Calculated properties

Nb2CoCu (P4/mmm) | AM05 | magnetic moment: 0.39 Bohr magnetons per atom